First-principles data

DFT-PBEsol predicts that a neutral Co_Al center in CoAl intermetallic (space group C2/m, monoclinic) (36-atom cell) has a DOS near E_F (about ±0.4 eV) of 0.830 states/eV per atom, a near-E_F spin polarization of -25.29 %, a net spin magnetisation per cell of 10.36 Bohr magnetons and a max. atomic spin moment m_s of 1.421 Bohr magnetons.
SCAN gives In4Ga4Se6TeS (space group Amm2, orthorhombic) a DOS near E_F (about ±0.4 eV) of 0.050 states/eV per atom.
DFT-PBEsol predicts that Ag3Ir intermetallic (space group Pm-3m, cubic) has a DOS near E_F (about ±0.4 eV) of 0.744 states/eV per atom, a polarization-averaged intraband plasma energy of 5.599 eV, a bulk resistivity × MFP, directional mean of 8.620 10⁻¹⁶ Ω m² and a ΔE_mix vs. Fm-3m Ir and Fm-3m Ag of 414.3 meV/atom.
DFT-PBEsol predicts that an Au_Cu center in S phase (MgCuAl2) (12.5% Au) has a DOS near E_F (about ±0.4 eV) of 0.270 states/eV per atom.
DFT-PBEsol gives a neutral V_Se center (6-fold site) in Bi2Se (bismuth selenide) (space group P-3m1, trigonal) (36-atom cell) (remark: doubtful) a DOS near E_F (about ±0.4 eV) of 0.398 states/eV per atom.
DFT-PBEsol gives a B_C center in Ca2Si3C (space group R32, rhombohedral) (1 in 4) a DOS near E_F (about ±0.4 eV) of 0.262 states/eV per atom.
DFT-PBEsol gives a neutral N_i center in ordered Zr0.5Ti0.5N (space group R-3m, rhombohedral) (28-atom cell) a DOS near E_F (about ±0.4 eV) of 0.348 states/eV per atom.
WC predicts that a Bi_Se center in TiSeS (space group P-3m1, trigonal) (25% Bi) has a DOS near E_F (about ±0.4 eV) of 0.366 states/eV per atom.
DFT (r2SCAN) predicts that Rb substituting for Ba in double perovskite Ba2MnMoO6 (space group Fm-3m) (12.5% Rb) has a DOS near E_F (about ±0.4 eV) of 0.135 states/eV per atom, a net spin magnetisation per cell of 19 Bohr magnetons and a max. atomic spin moment m_s of 4.297 Bohr magnetons.
r²SCAN+D3(BJ) predicts that a neutral Si_C center in Si2CGe (space group Pmn2_1, orthorhombic) (32-atom cell) has a DOS near E_F (about ±0.4 eV) of 0.156 states/eV per atom.
DFT-PBEsol predicts that a neutral H_i center in SrPd2Ge2 (strontium palladium germanide) (space group I4/mmm, tetragonal) (25-atom cell) has a DOS near E_F (about ±0.4 eV) of 0.513 states/eV per atom.
SCAN gives an In_Ga center in AuGaAl intermetallic (space group I-4m2, tetragonal) (under +4.5% of biaxial strain in the (001) plane, 1 in 8) a DOS near E_F (about ±0.4 eV) of 0.272 states/eV per atom.
DFT (LDA) gives ZrMoPt4Si6 (zirconium molybdenum platinum silicide) (space group Pm, monoclinic) a DOS near E_F (about ±0.4 eV) of 0.288 states/eV per atom.
MS2 predicts that an O_N center (next to 1 Hf and 5 Ti) in ordered Hf0.25Ti0.75N (space group Cmmm, orthorhombic) (6.25% O) has a DOS near E_F (about ±0.4 eV) of 0.400 states/eV per atom.
PBEsol+SOC predicts that a B_C center (site 2 of 2) in HfTa2C3 (hafnium tantalum carbide) (space group Immm, orthorhombic) (16.7% B) has a DOS near E_F (about ±0.4 eV) of 0.287 states/eV per atom.
DFT (r2SCAN) gives Th2Cu intermetallic (space group I4/mcm, tetragonal) a DOS near E_F (about ±0.4 eV) of 1.076 states/eV per atom.
LDA (VWN) gives a W_Ti center (3-fold site) in ordered TiTe0.25S0.75 (space group P-6m2, hexagonal) (25% W) a DOS near E_F (about ±0.4 eV) of 0.804 states/eV per atom.
DFT-PBE gives Pd3Ni3Ge2Si (space group Pm, monoclinic) a DOS near E_F (about ±0.4 eV) of 0.305 states/eV per atom.
rev-vdW-DF2 gives TaMoS3Se (space group P3m1) a DOS near E_F (about ±0.4 eV) of 0.358 states/eV per atom.
DFT-PBE gives an Y_Sc center in L12 ScPt3 (1 in 8) (remark: doubtful) a DOS near E_F (about ±0.4 eV) of 0.631 states/eV per atom.
DFT-PBE predicts that a neutral V_N center in Ti2CN (space group Pmm2, orthorhombic) (32-atom cell) (remark: doubtful: the average over energy may be far from the value at the Fermi level itself, and can even change the other way) has a DOS near E_F (about ±0.4 eV) of 0.667 states/eV per atom.
DFT (r2SCAN) gives an Au_Pd center in Pd (space group Fm-3m, cubic) (1 in 27) (remark: doubtful) a DOS near E_F (about ±0.4 eV) of 1.521 states/eV per atom.
DFT-PBEsol gives As substituting for Ge in SnGe (space group I-4m2) (under +1.5% of biaxial strain in the (001) plane, 12.5% As) a DOS near E_F (about ±0.4 eV) of 0.176 states/eV per atom.
rVV10 gives Zr2CN (space group P4/mmm, tetragonal) a DOS near E_F (about ±0.4 eV) of 0.255 states/eV per atom.